Computed values

Q: What does RPBE on rescaled r²SCAN geometries give for a freestanding 0.48-nm-diameter nanowire oriented along the [110] direction of Al$_3$Zr (space group I4/mmm, tetragonal) (D023 structure, 6 atoms per repeat, as Al4Zr2) (remark: not checked against measurements)?
A: The energy ΔE above the bulk crystal at T = 0 K with Zr metal as the reservoir for atoms in excess of stoichiometry is 1.493 eV per atom and the E$_{excess}$/A$_{nominal}$ at 0 K (surplus atoms vs. metallic Zr) is 1.64 J/m^2.

Task: estimate the PBEsol on rescaled r²SCAN geometries result for a freestanding 0.39 nm thick membrane with (001) surface orientation, made of W$_2$N (space group I4$_1$/amd, tetragonal) (6 atomic layers, both faces W-terminated and cut 0.14 Å above the next N layer) (remark: not checked against measurements).
Answer: formation energy per atom relative to the parent bulk crystal at 0 K 0.780 eV per atom and surface excess energy based on nominal area at 0 K 2.05 J/m^2

Task: estimate the PBEsol on rescaled r²SCAN geometries result for a freestanding 1.9 nm thick membrane with (0001) surface orientation, made of VSi$_2$ (space group P6$_2$22, hexagonal) (9 atomic layers) (remark: not checked against measurements).
Answer: formation energy per atom relative to the parent bulk crystal at 0 K 0.196 eV per atom and surface excess energy based on nominal area at 0 K 2.39 J/m^2

Q: What does r2SCAN give for a freestanding 4.88 nm thick membrane with (100) surface orientation, made of PtAl (space group P2$_1$3, cubic) (40 atomic layers, both faces Al/Pt-terminated and cut 0.92 Å above the next Al/Pt layer) (remark: not checked against measurements)?
A: The formation energy per atom relative to the parent bulk crystal at 0 K is 0.057 eV per atom and the surface excess energy based on nominal area at 0 K is 1.53 J/m^2.

Task: estimate the PBEsol on rescaled r²SCAN geometries result for a freestanding 0.58-nm-diameter nanowire oriented along the [111] direction of ScAl (space group Pm$\bar{3}$m, cubic) (8 atoms per repeat, as Al4Sc4) (remark: not checked against measurements; partly reconstructed from the ideal cut).
Answer: formation energy per atom relative to the parent bulk crystal at 0 K 1.292 eV per atom and surface excess energy based on nominal area at 0 K 1.58 J/m^2

Q: What does PBEsol on rescaled r²SCAN geometries give for a freestanding 0.38 nm thick membrane with (111) surface orientation, made of TaN (space group Fm$\bar{3}$m, cubic) (3 atomic layers, both faces Ta-terminated) (remark: not checked against measurements)?
A: The energy ΔE above the bulk crystal at T = 0 K with Ta metal as the reservoir for atoms in excess of stoichiometry is 0.846 eV per atom and the E$_{excess}$/A$_{nominal}$ at 0 K (surplus atoms vs. metallic Ta) is 2.45 J/m^2.

Task: estimate the RPBE on rescaled r²SCAN geometries result for a freestanding 1.29-nm-diameter nanowire oriented along the [100] direction of Al$_3$Ti (space group I4/mmm, tetragonal) (D022 structure, 32 atoms per repeat, as Al24Ti8) (remark: not checked against measurements).
Answer: formation energy per atom relative to the parent bulk crystal at 0 K 0.561 eV per atom and surface excess energy based on nominal area at 0 K 1.81 J/m^2

Task: estimate the r2SCAN result for a freestanding 1.05 nm thick membrane with (100) surface orientation, made of OsAl (space group Pm$\bar{3}$m, cubic) (7 atomic layers, both faces Al-terminated) (remark: not checked against measurements).
Answer: energy ΔE above the bulk crystal at T = 0 K with Al metal as the reservoir for atoms in excess of stoichiometry 0.149 eV per atom and E$_{excess}$/A$_{nominal}$ at 0 K (surplus atoms vs. metallic Al) 0.93 J/m^2

Q: What does r2SCAN give for a freestanding 0.42 nm thick membrane with (10$\bar{1}$1) surface orientation, made of Re (space group P6$_3$/mmc, hexagonal) (4 atomic layers, both faces Re-terminated and cut 0.35 Å above the next layer) (remark: not checked against measurements)?
A: The formation energy per atom relative to the parent bulk crystal at 0 K is 1.516 eV per atom and the surface excess energy based on nominal area at 0 K is 3.48 J/m^2.

Q: What does PBEsol on rescaled r²SCAN geometries give for a freestanding 1.89 nm thick membrane with (110) surface orientation, made of HfSi$_2$ (space group Cmcm, orthorhombic) (32 atomic layers, both faces Si-terminated and cut 0.38 Å above the next Si layer) (remark: not checked against measurements)?
A: The energy ΔE above the bulk crystal at T = 0 K with diamond-phase Si as the reservoir for atoms in excess of stoichiometry is 0.182 eV per atom and the excess energy normalized by nominal surface area (T = 0 K, extra atoms referred to diamond-phase Si) is 1.72 J/m^2.

Task: estimate the r2SCAN result for a free-standing 1.84 nm thick (100) film of NbP (space group I41md) (11 atomic layers) (remark: not checked against measurements; magnetic here, unlike the bulk, perhaps spuriously).
Answer: formation energy per atom relative to the parent bulk crystal at 0 K 0.301 eV per atom and surface excess energy based on nominal area at 0 K 2.76 J/m^2

Task: estimate the RPBE on rescaled r²SCAN geometries result for a free-standing 1.77 nm thick (111) film of CoSi (space group P213) (28 atomic layers, unlike faces with the top one Co-terminated and cut 0.71 Å above the next Si layer) (remark: not checked against measurements).
Answer: formation energy per atom relative to the parent bulk crystal at 0 K 0.161 eV per atom and surface excess energy based on nominal area at 0 K 2.10 J/m^2

Q: What does r2SCAN give for a freestanding 2.48 nm thick membrane with (010) surface orientation, made of ZrSi$_2$ (space group Cmcm, orthorhombic) (16 atomic layers, both faces Si-terminated and cut 2.14 Å above the next Zr layer) (remark: not checked against measurements)?
A: The energy ΔE above the bulk crystal at T = 0 K with diamond-phase Si as the reservoir for atoms in excess of stoichiometry is 0.178 eV per atom and the excess energy normalized by nominal surface area (T = 0 K, extra atoms referred to diamond-phase Si) is 2.11 J/m^2.

Q: What does PBEsol on rescaled r²SCAN geometries give for a freestanding 0.64 nm thick membrane with (110) surface orientation, made of AuAl$_2$ (space group Fm$\bar{3}$m, cubic) (3 atomic layers) (remark: not checked against measurements)?
A: The formation energy per atom relative to the parent bulk crystal at 0 K is 0.470 eV per atom and the surface excess energy based on nominal area at 0 K is 1.33 J/m^2.

Q: What does r2SCAN give for a free-standing 0.98 nm diameter [2-1-10] nanowire of Pd2Al3 (space group P-3m1) (20 atoms per repeat, as Al12Pd8) (remark: not checked against measurements)?
A: The formation energy per atom relative to the parent bulk crystal at 0 K is 0.746 eV per atom and the surface excess energy based on nominal area at 0 K is 1.84 J/m^2.

Task: estimate the RPBE on rescaled r²SCAN geometries result for a freestanding 1.59-nm-diameter nanowire oriented along the [0001] direction of WC (space group P$\bar{6}$m2, hexagonal) (54 atoms per repeat, as W27C27) (remark: not checked against measurements).
Answer: formation energy per atom relative to the parent bulk crystal at 0 K 0.546 eV per atom and surface excess energy based on nominal area at 0 K 3.28 J/m^2

Task: estimate the RPBE on rescaled r²SCAN geometries result for a free-standing 0.94 nm diameter [001] nanowire of Al3Hf (space group I4/mmm) (D022 structure, 36 atoms per repeat, as Al27Hf9) (remark: not checked against measurements; partly reconstructed from the ideal cut; a lower structure may have been missed).
Answer: formation energy per atom relative to the parent bulk crystal at 0 K 0.753 eV per atom and surface excess energy based on nominal area at 0 K 1.62 J/m^2

Q: What does r2SCAN give for a freestanding 0.67 nm thick membrane with (10$\bar{1}$1) surface orientation, made of Ti (space group P6$_3$/mmc, hexagonal) (6 atomic layers, both faces Ti-terminated and cut 0.37 Å above the next layer) (remark: not checked against measurements; magnetic here, unlike the bulk, perhaps spuriously)?
A: The formation energy per atom relative to the parent bulk crystal at 0 K is 0.644 eV per atom and the surface excess energy based on nominal area at 0 K is 1.99 J/m^2.

Q: What does r2SCAN give for a freestanding 0.22 nm thick membrane with (0001) surface orientation, made of TaSi$_2$ (space group P6$_2$22, hexagonal) (1 atomic layer) (remark: not checked against measurements; the relaxation wasn't fully converged; magnetic here, unlike the bulk, perhaps spuriously; the density wasn't fully converged)?
A: The formation energy per atom relative to the parent bulk crystal at 0 K is 2.117 eV per atom and the surface excess energy based on nominal area at 0 K is 2.57 J/m^2.

Task: estimate the r2SCAN result for a freestanding 1.86 nm thick membrane with (110) surface orientation, made of RuSi (space group Pm$\bar{3}$m, cubic) (9 atomic layers) (remark: not checked against measurements).
Answer: formation energy per atom relative to the parent bulk crystal at 0 K 0.139 eV per atom and surface excess energy based on nominal area at 0 K 1.67 J/m^2

Task: estimate the PBEsol on rescaled r²SCAN geometries result for a freestanding 0.63-nm-diameter nanowire oriented along the [110] direction of Os$_2$Al$_3$ (space group I4/mmm, tetragonal) (10 atoms per repeat, as Al6Os4) (remark: not checked against measurements).
Answer: formation energy per atom relative to the parent bulk crystal at 0 K 1.378 eV per atom and surface excess energy based on nominal area at 0 K 2.55 J/m^2

Task: estimate the PBEsol on rescaled r²SCAN geometries result for a freestanding 0.81-nm-diameter nanowire oriented along the [100] direction of Ni$_2$Si (space group Pnma, orthorhombic) (24 atoms per repeat, as Ni16Si8) (remark: not checked against measurements; partly reconstructed from the ideal cut).
Answer: formation energy per atom relative to the parent bulk crystal at 0 K 0.806 eV per atom and surface excess energy based on nominal area at 0 K 2.47 J/m^2

Q: What does PBEsol on rescaled r²SCAN geometries give for a freestanding 1.83 nm thick membrane with (100) surface orientation, made of TaP (space group I4$_1$md, tetragonal) (11 atomic layers) (remark: not checked against measurements)?
A: The formation energy per atom relative to the parent bulk crystal at 0 K is 0.327 eV per atom and the surface excess energy based on nominal area at 0 K is 3.08 J/m^2.

Task: estimate the PBEsol on rescaled r²SCAN geometries result for a freestanding 1.47 nm thick membrane with (0001) surface orientation, made of Ta$_2$N (space group P$\bar{3}$m1, trigonal) (9 atomic layers, both faces Ta-terminated and cut 1.26 Å above the next N layer) (remark: not checked against measurements).
Answer: formation energy per atom relative to the parent bulk crystal at 0 K 0.360 eV per atom and surface excess energy based on nominal area at 0 K 3.20 J/m^2